| crystal | space group | system | functional | remark | result |
|---|---|---|---|---|---|
| aqueous HBr + Sn(OH)₃(OSn(OH)₃) reaction that gives SnBr(OH)₃ + Sn(OH)₄ | - | solutes in molecular (undissociated) form, 1 M in pure water, implicit solvation only | r2SCAN-D4/SMD//B3LYP-D4 | checked against only a few measurements | Gibbs energy of reaction at 25 °C -78.8 kJ/mol |
| aqueous-phase scission of the silicon–germanium bond in Si(OH)₃-GeH₃ (a molecular model for SiGe) by the HF₂⁻ ion | - | with 3 extra explicit water molecules and 1 M etchant, via an associative route | r2SCAN-D4/SMD//B3LYP-D4 | this method missed its lab check; ωB97M-V's barriers for Ge and SiGe are far above those from measured etch rates | Gibbs energy barrier at 25 °C (largest rise from the reactants or any minimum reached first) 37.7 kJ/mol; log10 of the Eyring rate per bond in s⁻¹ (25 °C, 1 mol/L of etchant) 6.2 |
| the aqueous equilibrium [Zr(OH)4(H2O)2] + C2H8O7P2 ⇌ [Zr(C2H5O7P2)(OH)(H2O)4] + H2O | - | ligand, in any protonation state: 1-hydroxyethane-1,1-diphosphonate | LC-ωPBE-D3(BJ)/SMD//B3LYP-D4 with no outer waters | not checked against measurements, and ωB97M-V/SMD's mean absolute error on binding constants is 8.1 log units | log10 of the equilibrium constant at 25 °C 19.4 |
| surface reaction cyclo[CH₂CH₂CHCHCH](ads) → CpH(ads) + H(ads) on Mo(110) | - | - | RPBE//rev-vdW-DF2 | - | activation barrier from the adsorbed reactant 0.26 eV |
| antimonselite (antimony selenide) | - | Sb-site Y, 4c site, 6-fold coordinated by selenium, average site–Se distance 2.95 Å | DFT-HSE06 | a charge may not be stable; the carriers may be the host's own | lowest stable charge -2 e |
| AlH(CH₃)₂ + NH₂ → Al(CH₃)₂ + NH₃ (abstraction, gas phase) | - | - | transition-state theory with Eckart tunneling on PBE0-D3(BJ)//ωB97X-D3(BJ) | in ωB97M-V at 300 °C it's limited by collisions, so only an upper bound; overstated, as the saddle lies below the reactants | log10 of the rate constant in cm³ molecule⁻¹ s⁻¹ (100 °C, high-pressure limit) -9.2; log10 of the rate constant in cm³ molecule⁻¹ s⁻¹ (200 °C, high-pressure limit) -9.2; log10 of the rate constant in cm³ molecule⁻¹ s⁻¹ (300 °C, high-pressure limit) -9.1; log10 of the rate constant in cm³ molecule⁻¹ s⁻¹ (400 °C, high-pressure limit) -9.1 |
| polar o-HfO₂ with 6.25% of the cations replaced by Sr, placed by filling adjacent cation planes normal to its b axis in turn, and 3.12% of the O sites vacant for compensation | - | zero stress, Hf₃₀Sr₂O₆₂ supercell, homogeneous switching with the polar and spacer layers exchanging roles | r2SCAN+rVV10 | - | mean travel of the anions relative to the cations 0.491 Å; effective charge of an anion over its travel -1.94 e |
| underdense amorphous InGaZnO₄ of density 4.75 g/cm³ | - | defect-free, melt-quenched sample 1 | r2SCAN ΔSCF | such values missed their lab check; a learned potential made the glass | change in the mean binding-energy difference O 1s less In 3d (relative to crystalline In2O3) 0.05 eV; change in the mean binding-energy difference O 1s less Ga 2p (relative to crystalline β-Ga2O3) -0.29 eV; change in the mean binding-energy difference O 1s less Zn 2p (relative to crystalline ZnO) -0.43 eV |
| cubic diamond (carbon) | - | H interstitial | DFT-HSE06 | the host's gap may be too narrow; not checked against measurements | transition level above valence band (+1/0) 1.54 eV; transition level below conduction band (+1/0) 3.75 eV; transition level above valence band (0/-1) 3.91 eV; transition level below conduction band (0/-1) 1.39 eV |
| gas-phase dissociative electron attachment e⁻ + InMe2F → InMe2 + F⁻ | - | - | r2SCAN-D4//ωB97X-D3(BJ) | not checked against measurements | thermochemical threshold energy at 0 K 1.88 eV |
| product complex of the gas-phase reaction Hf(CH3O)(MeCp)2(CH3) + Si(OH)(NH2)3 → Hf(OSi(NH2)3)(CH3O)(MeCp)(CH3) + MeCpH | - | singlet; second reactant: a molecular model of a silanol on nitride; surface modeled: silicon nitride; MeCpH: 1-methylcyclopentadiene | PBE0-D3(BJ)//ωB97X-D3(BJ) | not checked against measurements | enthalpy at 298 K relative to the separated reactants -52.9 kJ/mol |
| cubic intermetallic OsAl | Pm3̄m | Al randomly substituted for Os, defect-to-lattice-site ratio 6.1:100, corresponding to 12% of the osmium positions | DFT-PBEsol | - | shortest distance from Os to the nearest Os 2.86 Å; shortest distance from Os to the nearest Al 2.45 Å; shortest distance from Al to the nearest Al 2.56 Å |
| gas-phase reaction InMe2(NEt2) → InMe2(NHEt) + C2H4 | - | - | transition-state theory on r2SCAN-D4//PBE0-D3(BJ) | not checked against measurements | log10 of the high-pressure rate constant in s⁻¹ (200 °C) -13.8; log10 of the high-pressure rate constant in s⁻¹ (300 °C) -9.0; log10 of the high-pressure rate constant in s⁻¹ (400 °C) -5.6 |
| Ir(111), with a quarter layer of O in fcc hollows (2×2) | - | O atom (in CO; bonded to C; one of 2 alike) of reacted W(CO)6 (split into C4O4W (on Ir and O) and 2 × CO (on Ir)), coverage 0.98 per nm² | r2SCAN ΔSCF on r2SCAN+rVV10 geometries | its lab check passed, but had no case like this; other products may be lower | core-level O 1s binding energy (from the Fermi level, calibrated to one measured line) 532.02 eV |
| unsupported 8-cation-layer (110) slab cleaved from ferroelectric o-Hf₀.₅Zr₀.₅O₂ (Pca21) | - | +3% in-plane biaxial strain, no adsorbates, polar axis along [001], Hf and Zr on alternating planes | r2SCAN+rVV10 | not checked against measurements | mean cation Bader charge in cation layer 1 (counted from the surface, mean of both faces) 2.59 e; mean cation Bader charge in cation layer 2 (counted from the surface, mean of both faces) 2.66 e; mean cation Bader charge in cation layer 3 (counted from the surface, mean of both faces) 2.67 e; mean cation Bader charge in cation layer 4 (counted from the surface, mean of both faces) 2.68 e |
| supported Cu_4 cluster on bare MgO(100) | - | lowest-energy structure found, unreacted with the surface | r2SCAN+rVV10 | this method missed its lab check | binding energy per atom against isolated adatoms (positive if bound) 1.03 eV; energy to detach one atom as an isolated adatom 1.63 eV; energy per atom relative to the bulk metal 1.74 eV; binding energy per atom against free atoms (positive if bound) 2.39 eV; energy to split into adsorbed clusters of 2 and 2 atoms 1.44 eV |